Computed values

Calculations on the reaction F(g) → F(surface) on F-covered Al(100) at a coverage of 9.4 F atoms/nm², starting from the clean surface (surface area of 1.27 nm² per cell) with rev-vdW-DF2//r2SCAN+rVV10 (remark: r2SCAN+rVV10 missed its lab check; a rebuilt layer, which a real surface needn't reach) yield a mean differential reaction energy over the range from zero to this coverage of -5.71 eV. Calculations on the reaction N(surface) + 3/2 F2(g) → 3 F(surface) + 1/2 N2(g) on rearranged form of amorphous Si3N4 with F and NH, after replacing 3.4 N per nm² by 3 F each (surface area of 1.16 nm² per cell) with HSE06//r2SCAN+rVV10 (remark: not checked against measurements; a rebuilt layer, which a real surface needn't reach; its edge-sharing tetrahedra may be unusually reactive; one patch of a glass that a learned potential made) yield a mean differential reaction energy over the range from zero to this coverage of -11.11 eV. Calculations on the reaction Cl(g) → Cl(surface) on Si(100) slab with Cl surface coverage of 5.1 atoms per square nanometre, built from the bare p(2×2) surface with buckled dimers (surface area of 1.18 nm² per cell) with r2SCAN+rVV10 (remark: this method missed its lab check on metals) yield a mean differential reaction energy over the range from zero to this coverage of -4.15 eV. With RPBE//r2SCAN+rVV10, we obtain for the reaction OH(surface) + 1/2 Cl2(g) → Cl(surface) + 1/2 O2(g) + 1/2 H2(g) on a-HfO2 surface after ligand exchange of 3.3 OH/nm² by Cl, starting from 6.7 OH/nm² (surface area of 1.20 nm² per cell) (remark: not checked against measurements; a rebuilt layer, which a real surface needn't reach; one patch of a glass that a learned potential made) a mean differential reaction energy over the range from zero to this coverage of 1.10 eV. With r2SCAN+rVV10, we obtain for the reaction 1/2 H2(g) → H(surface) on H-covered Cu(110) at a coverage of 2.8 H atoms/nm², starting from the clean surface (surface area of 0.72 nm² per cell) (remark: this method missed its lab check) a mean differential reaction energy over the range from zero to this coverage of -0.31 eV and an average ΔE of reaction over the coverage range from 1.4 per nm² to the present coverage of -0.31 eV.